DFT results

We ran DFT-r2SCAN on manganese nickel arsenide (MnNiAs) [Pnma, no. 62] and found that its shear modulus is 40 GPa and its Young's modulus of elasticity is 108 GPa. When calcium cobalt manganese oxide (CaCo2MnO6) [Cm, no. 8] is calculated with DFT-r2SCAN, the shear modulus is 61 GPa and the Young's modulus of elasticity is 158 GPa. We ran DFT-PBEsol on titanium tantalum nitride (TiTa3N4) [P-6m2, no. 187] and found that its shear modulus is 223 GPa and its Young's modulus of elasticity is 546 GPa. When NiCo2(AsO4)2 [C2/m, no. 12] is calculated with r2SCAN+U, the shear modulus is 67 GPa and the Young's modulus of elasticity is 176 GPa. We ran DFT-r2SCAN on intermetallic CoNi2 [P-3m1, no. 164] and found that its shear modulus is 104 GPa and its Young's modulus of elasticity is 270 GPa. When zinc beryllium telluride (ZnBe2Te3) [Cc, no. 9] is calculated with DFT-r2SCAN, the shear modulus is 36 GPa and the Young's modulus of elasticity is 88 GPa. We ran r2SCAN+rVV10 on CaI2 [P-3m1] and found that its shear modulus is 8 GPa and its Young's modulus of elasticity is 20 GPa. When rhenium disilicide [I4/mmm, no. 139] is calculated with DFT-PBEsol, the shear modulus is 131 GPa and the Young's modulus of elasticity is 333 GPa. When Mn3NTe [Pm-3m, no. 221] is calculated with DFT-r2SCAN, the shear modulus is 32 GPa and the Young's modulus of elasticity is 85 GPa. When sodium copper oxide (Na4Cu2O3) [Cmcm, no. 63] is calculated with r2SCAN+U, the shear modulus is 31 GPa and the Young's modulus of elasticity is 79 GPa. When intermetallic TbGaAl [P-6m2, no. 187] is calculated with DFT-r2SCAN, the shear modulus is 57 GPa and the Young's modulus of elasticity is 137 GPa. We ran r2SCAN+rVV10 on CsRu(CN)3 [R3m] and found that its shear modulus is 29 GPa and its Young's modulus of elasticity is 78 GPa.